Formula	Symmetry	System	Method	E − E(P63/mmc) [meV/atom]
BN	#194	started as NiAs type	LDA	1683